A sheet of PtSSe (two layers, turned 180°, Se over Se) was studied in PBE+D3(BJ), where its lattice parameter a equals 3.628 angstrom, its avg. NN distance rNN equals 2.443 angstrom, its thickness between the outermost atoms equals 7.762 angstrom and its distance between the centres of the two layers equals 5.201 angstrom.